Computed values

Within HSE, Fe4 Ge2 Lu1 (#136) is found to have a theoretical bandgap energy of 0.00 eV.
Within PET-OMat-S (machine-learned potential), Li_Ni in Ni2 Pt1 Ru1 Si8 (#2) (sublattice concentration 1/6) is found to have a ΔE_sub of 2.17 eV.
Within DFT-LDA, Ca1 Ni1 P2 Pd1(100) surface (#119) (thickness t = 6.0 Å) is found to have an average DOS within approximately ±0.2 eV of the Fermi level of 0.449 states/eV per atom.
Within HSE, Mn2 O6 Ti1(10-10) surface (#162) (thickness t = 8.3 Å) (remark: not the ground state) is found to have an IP of 6.81 eV.